DFT results

W→Al substitution (W in place of Al) at the Σ3 (112)[11̄0] symmetric tilt GB in CsCl-structure NiAl, Al substitutional site, 3.6 Å off the boundary plane, 1 solute/0.80 nm²
functional: DFT-r2SCAN
remark: not checked against measurements
energy of the segregated solute minus that of the solute on a substitutional site in bulk NiAl: -0.03 eV